{"formula": "H3V2Zr", "sg": "R-3", "xc": "r2SCAN meta-GGA", "ΔHf [eV/atom]": -0.35}
{"formula": "BeP2N4 (beryllium phosphorus nitride)", "sg": "I-4", "xc": "HSE06 hybrid DFT", "ΔHf [eV/atom]": -0.67}
{"formula": "Cl12SrTa2", "sg": "I4_1/a", "case": "treated as non-magnetic", "xc": "r2SCAN+rVV10", "ΔHf [eV/atom]": -1.86}
{"formula": "KY(CO3)2 (potassium yttrium carbonate)", "sg": "C2/c", "xc": "r2SCAN meta-GGA", "ΔHf [eV/atom]": -2.24}
{"formula": "Ag4BrSbSe4", "sg": "I-4", "xc": "r2SCAN+rVV10", "ΔHf [eV/atom]": -0.20}
{"formula": "Sb3Sr", "sg": "Fm-3m", "xc": "DFT (PBEsol)", "ΔHf [eV/atom]": -0.25}
{"formula": "LiGaO2 (lithium gallium oxide)", "sg": "Pmc2_1", "xc": "HSE06 hybrid DFT", "ΔHf [eV/atom]": -2.11}
{"formula": "AlZn", "sg": "P4/nmm", "xc": "DFT (PBEsol)", "ΔHf [eV/atom]": 0.01}
{"formula": "B4LuTc", "sg": "Pmma", "xc": "r2SCAN meta-GGA", "ΔHf [eV/atom]": -0.44}
{"formula": "CaS2Sn", "sg": "Pm", "xc": "r2SCAN+rVV10", "ΔHf [eV/atom]": -1.46}
{"formula": "B4LuNi", "sg": "Cmmm", "xc": "r2SCAN meta-GGA", "ΔHf [eV/atom]": -0.59}
{"formula": "BeCs2I5Rb", "sg": "I4/mcm", "xc": "r2SCAN+rVV10", "ΔHf [eV/atom]": -1.42}